First-principles data

SbCl5 (space group P63/mmc)
functional: rev-vdW-DF2
formation energy: -0.76 eV per atom

Bi2TaO5F (space group Pc)
functional: DFT-r2SCAN
magnetic moment: 0.00 μB per atom